RPBE gives a periodically ordered alloy containing 1 Sn_Ga per 8 Ga lattice sites in GaAs in F-43m (modeled as electrically neutral Ga7SnAs8 in a F-43m cell) a mean lattice constant a (of the host's cell) of 5.908 Å. r2SCAN predicts that a periodically ordered alloy containing 1 Rh_W per 16 W lattice sites in W in Im-3m (neutral W15Rh supercell, space group Pm-3m) has a mean lattice constant a (of the host's cell) of 3.160 Å.